DFT results

r²SCAN run on Hg4Sn3PbS4 in #156 (remark: doubtful: it relaxed to a cell whose proportions differ from the given one's by over 8%) finished: CBM effective mass = 0.25 m₀
r²SCAN run on RhNiCuAl3 in Amm2 finished: E_f = -0.52 eV/atom
vdW-DF3-opt1 run on RbAlCl6 in #1 finished: E_f = -1.51 eV/atom
r²SCAN run on MnIr2Al in #225, at the lattice parameters of MnCo2Al (remark: without LO-TO splitting) finished: highest optical phonon frequency at Γ = 439 cm-1